{"formula": "Ni3CoSc4", "sg": "P4/mmm", "xc": "r2SCAN", "theoretical energy gap [eV]": 0.0}
{"formula": "AuPd3La2P4", "sg": "C222", "case": "Te_P center (site 2 of 3), 1-in-12 replacement", "xc": "PBEsol", "density of states N(E) averaged over approximately EF ± 0.4 eV [states/eV per atom]": 0.371}
{"formula": "B5P2AsSb2", "sg": "C2", "case": "(100) slab, 15.3 Å slab", "xc": "HISS", "theoretical energy gap [eV]": 1.0}
{"formula": "Ba2Ag4Ga3Al", "sg": "C222", "xc": "r²SCAN+SOC", "density of states N(E) averaged over approximately EF ± 0.4 eV [states/eV per atom]": 0.562}
{"formula": "Pd4V3", "sg": "P6/mmm", "case": "neutral vanadium-on-Pd antisite defect (14-fold site), in the palladium-rich limit, using a cell of 28 atoms", "xc": "PBEsol", "energy of formation [eV]": 1.1}
{"formula": "AlGa2Ca4", "sg": "R-3m", "case": "(10-11) slab, 8.7 Å slab", "xc": "PBEsol+D3(BJ)", "density of states N(E) averaged over approximately EF ± 0.2 eV [states/eV per atom]": 1.226}
{"formula": "ZnNi2V", "sg": "P4/mmm", "case": "Va_Ni (q = 0) center, 32-site supercell", "xc": "r2SCAN", "density of states N(E) averaged over approximately EF ± 0.4 eV [states/eV per atom]": 0.703}
{"formula": "IrRh3Al12", "sg": "Imm2", "xc": "PET-MAD-S 1.6 (machine-learned potential)", "bulk modulus B0 [GPa]": 133}
{"formula": "RhTiGe", "sg": "P6_3/mmc", "case": "(11-20) slab, 8.6 Å slab", "xc": "r²SCAN+D3(BJ)", "density of states N(E) averaged over approximately EF ± 0.2 eV [states/eV per atom]": 0.752}
{"formula": "Ga2Pd2LaBa", "sg": "P-3m1", "xc": "HSE06", "remark": "doubtful: it includes the strain energy of another functional's geometry", "formation enthalpy [eV per atom]": -0.8}
{"formula": "Ag2LaLiP2", "sg": "P-3m1", "case": "(10-10) slab, 7.4 Å slab", "xc": "r2SCAN", "remark": "doubtful: it includes the strain energy of another functional's geometry", "surface formation energy [J m⁻²]": 1.2}
{"formula": "FrBrCl3", "sg": "P1", "case": "neutral Br-on-Cl antisite (site 4 of 6), 30-atom cell, from the pure elements", "xc": "LAK", "remark": "doubtful: it includes the strain energy of another functional's geometry", "energy of formation [eV]": -0.1}
{"formula": "ordered GaTe0.5S0.5", "sg": "P6_3mc", "xc": "SCAN+rVV10", "theoretical energy gap [eV]": 1.0}
{"formula": "Ge2SnSiO8", "sg": "P-1", "xc": "r2SCAN", "average nearest-neighbor distance around Sn (CN = 6) [angstrom]": 2.027}
{"formula": "CrGe2", "sg": "Pnma", "xc": "PBEsol", "density of states N(E) averaged over approximately EF ± 0.4 eV [states/eV per atom]": 0.326, "G_VRH [GPa]": 114.9, "modulus of elasticity (Hill average) [GPa]": 278.1, "polycrystalline Poisson's ratio ν (Hill average)": 0.210, "longitudinal acoustic velocity (polycrystalline average) [km/s]": 6.329, "transverse sound velocity vt of the polycrystalline aggregate [km/s]": 3.835}
{"formula": "Heusler GaRu2Mn", "case": "(110) slab, 4.2 Å slab", "xc": "PBEsol", "remark": "not the ground state", "surface formation energy [J m⁻²]": 2.5}
{"formula": "ordered Hf0.75Zr0.25S0.5Se1.5", "sg": "P3m1", "case": "N_S center (site 1 of 2), 1-in-8 replacement", "xc": "MACE-MPA-0+D3(BJ) (machine-learned potential)", "ΔE_sub [eV]": 1.0}
{"formula": "SrEuAu2Zn4Ge2", "sg": "Amm2", "xc": "MACE-MPA-0 (machine-learned potential)", "G_VRH [GPa]": 24.47, "modulus of elasticity (Hill average) [GPa]": 65.18, "highest zone-center phonon frequency of the computed cell [cm^-1]": 198.6, "formation energy referenced to the I4mm phases of EuAuZn2Ge and SrAuZn2Ge [meV per atom]": 2.106, "polycrystalline Poisson's ratio ν (Hill average)": 0.332, "longitudinal acoustic velocity (polycrystalline average) [km/s]": 3.433}
{"formula": "Co2WTiSi4", "sg": "P2/m", "xc": "PBEsol", "average volume per atom [Å³ per atom]": 13}
{"formula": "Ga2In5P4As3", "sg": "Cm", "case": "Si_P center (site 3 of 4), 1-in-12 replacement", "xc": "r2SCAN", "theoretical E_gap (HOMO-LUMO) [eV]": 0.000}
{"formula": "Al4RhRu3", "sg": "I4/mmm", "xc": "PBEsol", "density of states N(E) averaged over approximately EF ± 0.2 eV [states/eV per atom]": 0.573, "G_VRH [GPa]": 118.2, "modulus of elasticity (Hill average) [GPa]": 300.6, "elastic stiffness c11 [GPa]": 386.4, "elastic stiffness c12 [GPa]": 118.8, "elastic stiffness c13 [GPa]": 150.7}
{"formula": "V3Ti", "sg": "Cmcm", "xc": "vdW-DF-C09", "remark": "doubtful: it includes the strain energy of another functional's geometry", "formation enthalpy [eV per atom]": 0.1}
{"formula": "CaSr8", "sg": "I4/mmm", "case": "(100) slab, 12.4 Å slab", "xc": "r2SCAN", "surface formation energy [J m⁻²]": 0.4}
{"formula": "BiK3O4", "sg": "P-1", "case": "(100) slab, 12.1 Å slab", "xc": "PBEsol", "E_vac − E_VBM [eV]": 4.4}